DFT results

trigonal ZrHf2S4Se2 [P3m1], (0001) plane strained biaxially by +0.5% by r2SCAN+rVV10 => mean electron mass 0.58 m_e
rhombohedral CdZnS2 [R3m], [0001] axis strained uniaxially by -1.6% by PBE => mean electron mass 0.15 m_e
orthorhombic NaAs [P212121], under 4 GPa pressure by LDA => mean electron mass 0.24 m_e
InGaO3 [R32], -1% biaxial strain in the (11-20) plane by optB88-vdW => mean electron mass 0.17 m_e
orthorhombic GeSi3O8 [Cmmm], (001) plane strained biaxially by +0.8% by PBE => mean electron mass 0.40 m_e
rhombohedral Cd2Ge2N3Cl3 [R3] by r2SCAN => mean electron mass 0.21 m_e
trigonal ScGe2SbTe5 [P3m1] by r2SCAN => mean electron mass 0.37 m_e
zinc-blende InP [F-43m], -2% biaxial strain in the (001) plane by PBE => mean electron mass 0.04 m_e; vs lab value: unstrained InP (zincblende, F-43m): electron mass 0.08 m_e (298 K)
trigonal TiSn2SiO8 [P3m1] by MS2 => mean electron mass 0.78 m_e
monoclinic silver orthovanadate, (001) plane strained biaxially by +3% by PBE => mean electron mass 1.43 m_e
tetragonal Al4P3As [I-42m] by LDA => mean electron mass 0.30 m_e
orthorhombic AlB3N2As2 [Pmm2] by rev-vdW-DF2 => mean electron mass 0.47 m_e